When the (100) surface of La3Ni2Ge2 (Immm) (8.5 Å film) is calculated with PET-OMat-S (machine-learned potential), the surface energy σ is 0.96 J/m2.